Crystal & System & Method & Remark & Thermochemical threshold energy at 0 K [eV] \\
\hline
gas-phase ion-pair formation e⁻ + ZrCl4(NHMe2) → ZrCl4⁻ + HNMe2⁺ + e⁻ & - & r²SCAN-D4//ωB97X-D3(BJ) & not checked against measurements & 7.46 \\
dissociative electron attachment to gas-phase Ti(SiCl$_3$)Cl$_3$ yielding Ti(SiCl$_3$)Cl$_2$⁻ + Cl & - & r²SCAN-D4//ωB97X-D3(BJ) & not checked against measurements & 1.75 \\
the gas-phase dissociative electron attachment e⁻ + Rh(NH2)(OAc)2 → Rh(NH2)(OAc)⁻ (rearranged) + OAc & - & r²SCAN-D4//ωB97X-D3(BJ) & not checked against measurements & 1.70 \\
reaction GaClBr$_2$(g) + e⁻ → GaBr$_2$⁺(g) + Cl⁻(g) + e⁻ & - & B2GP-PLYP-D3(BJ)//ωB97X-D3(BJ) & not checked against measurements & 8.29 \\
gas-phase dissociative electron attachment e⁻ + SnH2(OMe2) → SnH(OMe2)⁻ (as loosely held pieces) + H & - & r²SCAN-D4//ωB97X-D3(BJ) & not checked against measurements & 1.70 \\
gas-phase dissociative electron attachment e⁻ + Sb(OEt) → Sb⁻ + OEt & - & ωB97M-V//ωB97X-D3(BJ) & not checked against measurements; a structure keeps a stray imaginary mode & 1.38 \\
the gas-phase dissociative ionization e⁻ + TaF4(NCO) → TaF3(NCO)⁺ + F + 2 e⁻ & - & PBE0-D3(BJ)//ωB97X-D3(BJ) & not checked against measurements & 12.96 \\
reaction RuBr$_2$(CO)$_4$(g) + e⁻ → RuBr(CO)$_4$⁺(g) + Br⁻(g) + e⁻ & - & r²SCAN-D4//ωB97X-D3(BJ) & not checked against measurements & 6.99 \\
gas-phase DI channel e⁻ + NiCl$_2$ → 2e⁻ + NiCl⁺ + Cl & - & CCSD(T)//ωB97X-D3(BJ) & not checked against measurements & 13.10 \\
gas-phase dissociative electron attachment e⁻ + Si(tBu)F3 → SiF3 + tBu⁻ & - & r²SCAN-D4//ωB97X-D3(BJ) & not checked against measurements & 3.76 \\
gas-phase dissociative electron attachment e⁻ + guan → (CH3)2CHNC(N(CH3)2)NC(CH3)2 + H⁻ & parent molecule: the neutral radical of the N,N'-diisopropyl-2-dimethylamidoguanidinato ligand & PBE0-D3(BJ)//ωB97X-D3(BJ) & not checked against measurements & 0.57 \\
electron-induced loss of a singly charged hydrogen cation from gas-phase PH$_2$I leaving neutral PHI and 2 free electrons & - & CCSD(T)//ωB97X-D3(BJ) & not checked against measurements & 16.85 \\